First-principles data

the study of a defect in HSE06 (with r²SCAN's lattice and size correction) run on La3NdHf4O14 (R-3m), Nb on Hf's site (remark: 4f levels left out) finished: HSE06 acceptor ionisation energy of the defect, measured from the top of the valence band = 4.85 eV, depth of the deepest CTL from the closest band edge (HSE06 hybrid functional) = 1.82 eV, dopant donor ionisation energy from the conduction-band edge calculated with HSE06 = 1.82 eV
the study of a defect in HSE06 (with r²SCAN+rVV10's lattice and size correction) run on zinc beryllium telluride ZnBeTe2 (#115), Te-site F (F_Te) finished: HSE06 acceptor ionisation energy of the defect, measured from the top of the valence band = 1.19 eV, depth of the deepest CTL from the closest band edge (HSE06 hybrid functional) = 1.19 eV, HSE06 fluorine donor ionization energy = 1.31 eV
the study of a defect in HSE06 (with r²SCAN's lattice and size correction) run on Cd2Si(P2O7)2 (C2/c), S on P's site finished: HSE06 acceptor ionisation energy of the defect, measured from the top of the valence band = 3.90 eV, depth of the deepest CTL from the closest band edge (HSE06 hybrid functional) = 2.35 eV, dopant donor ionisation energy from the conduction-band edge calculated with HSE06 = 2.35 eV
the study of a defect in HSE06 (with r²SCAN+rVV10's lattice and size correction) run on (C4H4N2)(C2I2) (#2), N-site O (O_N) finished: HSE06 acceptor ionisation energy of the defect, measured from the top of the valence band = 3.43 eV, depth of the deepest CTL from the closest band edge (HSE06 hybrid functional) = 0.61 eV, dopant donor ionisation energy from the conduction-band edge calculated with HSE06 = 2.83 eV
the study of a defect in HSE06 (with r²SCAN's lattice and size correction) run on zircon-type hafnium(IV) silicate, O-site F (F_O) finished: HSE06 acceptor ionisation energy of the defect, measured from the top of the valence band = 5.43 eV, depth of the deepest CTL from the closest band edge (HSE06 hybrid functional) = 1.81 eV, dopant donor ionisation energy from the conduction-band edge calculated with HSE06 = 1.81 eV
the study of a defect in HSE06 (with r²SCAN+rVV10's lattice and size correction) run on I-copper(I) tetrathiomolybdate (#121), Mo-site Nb (Nb_Mo) finished: HSE06 acceptor ionisation energy of the defect, measured from the top of the valence band = 0.41 eV, depth of the deepest CTL from the closest band edge (HSE06 hybrid functional) = 0.41 eV
the study of a defect in HSE06 (with r²SCAN+rVV10's lattice and size correction) run on 2H-tungsten(IV) sulfide (#194), interstitial H (H_i) finished: HSE06 acceptor ionisation energy of the defect, measured from the top of the valence band = 1.27 eV, depth of the deepest CTL from the closest band edge (HSE06 hybrid functional) = 0.50 eV, HSE06 donor level of Hi below the conduction band minimum = 0.50 eV, formation energy of interstitial H⁺ at the valence band maximum (HSE06, relative to H2 gas) = 1.56 eV
a hydrogen-like model (on r²SCAN's band mass) run on stannite-type Cu2HgSnSe4, Hg-site Li (Li_Hg) (remark: a hydrogen-like estimate) finished: HSE06 acceptor ionisation energy of the defect, measured from the top of the valence band = 0.12 eV
a hydrogen-like model (on r²SCAN's band mass) run on Cu2 Hg1 S3 Sn1 Te1 (#8), Cu vacancy (V_Cu) (remark: a hydrogen-like estimate) finished: HSE06 acceptor ionisation energy of the defect, measured from the top of the valence band = 0.14 eV, depth of the deepest CTL from the closest band edge (HSE06 hybrid functional) = 0.14 eV
the study of a defect in HSE06 (with r²SCAN's lattice and size correction) run on indium tantalum oxide InTa3O9 (#11), In-site Ge (Ge_In) finished: HSE06 acceptor ionisation energy of the defect, measured from the top of the valence band = 2.67 eV, depth of the deepest CTL from the closest band edge (HSE06 hybrid functional) = 1.83 eV, HSE06 germanium donor ionization energy = 1.83 eV